crystal  space group  case  theory  remark  result
an extra Sn atom in amorphous Ta4N  -  relaxed from the largest voids, mean over sites  r²SCAN  a learned potential made the glass  Q_B(Sn) at the TS of the lowest-E_a hop -0.78 e; atoms-in-molecules (AIM) volume of Sn at the saddle of the easiest diffusion jump 22.7 Å^3; local moment on the Sn atom at the top of the lowest migration barrier 0 μB; d_min(Sn–X), X = any atom, at the lowest-energy-barrier saddle point 2.67 Å
tungsten carbide (WC)  #187  Sn on the C site  r²SCAN  -  Bader charge on Sn -0.05 e; local magnetic moment on Sn 0 μB; relaxation volume 18.6 Å^3; nearest Sn–W separation 2.42 Å; nearest Sn–C separation 2.86 Å
NbAl3  I4/mmm  Sn on Nb's site  r²SCAN  -  Bader charge on Sn -0.85 e; local magnetic moment on Sn 0 μB; relaxation volume 12.8 Å^3; nearest Sn–Al separation 2.79 Å
tungsten mononitride (WN)  #221  Sn on the W site  r²SCAN  -  Bader charge on Sn 1.56 e; local magnetic moment on Sn 0 μB; relaxation volume 3.8 Å^3; nearest Sn–N separation 2.14 Å
additional Sn atom in porous low-k organosilicate (SiCOH) containing two CH3 groups for every three Si  -  defect charge +2, energetically preferred site of each cell, arithmetic mean over cells  r²SCAN  the glass is a bond-switching model  Bader charge of Sn 1.53 e; total magnetisation 0.0 μB
single interstitial Sn atom in a-Ir45Ta55  -  initially placed in the largest voids and relaxed, averaged over sites  r²SCAN  a learned potential made the glass  net atomic charge of Sn at its resting site from Bader analysis 0.04 e; volume of the Bader basin of Sn at its resting site 17.8 Å^3; on-site magnetic moment of tin in its relaxed configuration 0 μB; d_min(Sn–X) at rest, X = any neighbouring atom 2.59 Å
an extra Sn atom in amorphous Ru50Zr50  -  relaxed from the largest voids, mean over sites  r²SCAN  a learned potential made the glass  net atomic charge of Sn at its resting site from Bader analysis -0.57 e; volume of the Bader basin of Sn at its resting site 22.8 Å^3; on-site magnetic moment of tin in its relaxed configuration 0 μB; d_min(Sn–X) at rest, X = any neighbouring atom 2.71 Å
NbN  P-6m2  Sn migration by the interstitial mechanism  r²SCAN  -  Bader atomic charge of tin in the transition-state configuration 0.39 e; transition-state tin magnetic moment 0 μB; transition-state relaxation volume 30.0 Å^3; closest Sn-N contact in the saddle-point configuration 2.00 Å; closest Sn-Nb contact in the saddle-point configuration 2.39 Å
cobalt disilicide (CoSi2)  #225  (111) cleavage through a layer of substitutional Sn on Si sites, CaF2-type structure, coverage 2.05 Sn nm⁻² or 1 per 4 2D primitive cells, neutral supercell, fracture between atomic layers separated by 1.53 Å, both surfaces Si-terminated, reference with Sn already in the crystal  r²SCAN  -  Bader charge on Sn 0.61 e; nearest Sn–Co separation 2.416 Å; elongation along the sheet normal 0.10 Å
alpha-tin monoxide  -  pair made of In on the Sn site and a missing O atom, q = +1  r²SCAN  -  q_Bader(Sn) averaged over 4 atoms 3.8 Å from the defect center 1.31 e; q_Bader(O) averaged over 2 atoms 4.1 Å from the defect center -1.31 e; q_Bader(Sn) averaged over 2 atoms 4.6 Å from the defect center 1.32 e; q_Bader(Sn) averaged over 2 atoms 4.8 Å from the defect center 1.31 e; Bader effective charge of an individual O atom at a distance of 4.8 Å from the defect center -1.31 e
titanium silicon carbide (Ti3SiC2)  #194  Sn on the C site  r²SCAN  -  Bader charge on Sn -0.79 e; local magnetic moment on Sn 0 μB; relaxation volume 22.1 Å^3; nearest Sn–Ti separation 2.41 Å; nearest Sn–C separation 3.11 Å
diniobium nitride (Nb2N)  #162  Sn on the N site, most stable of the symmetry-inequivalent sites  r²SCAN  -  Bader charge on Sn -1.02 e; local magnetic moment on Sn 0 μB; relaxation volume 25.4 Å^3; nearest Sn–Nb separation 2.55 Å; nearest Sn–N separation 3.17 Å
zincblende indium phosphide  #216  pair made of Sn on the In site and interstitial H, charge 0, atom: Sn with 4 P at 2.61 to 3.11 Å, part of the defect  r²SCAN  -  ground-state partial charge on tin from Bader analysis 0.69 e
TaSi2  P6222  Sn migration by the vacancy mechanism, on Si's site, paired with a vacancy of Si  r²SCAN  -  Bader atomic charge of tin in the transition-state configuration -0.16 e; transition-state tin magnetic moment 0 μB; transition-state relaxation volume 10.4 Å^3; closest Sn-Si contact in the saddle-point configuration 2.62 Å; closest Sn-Ta contact in the saddle-point configuration 2.67 Å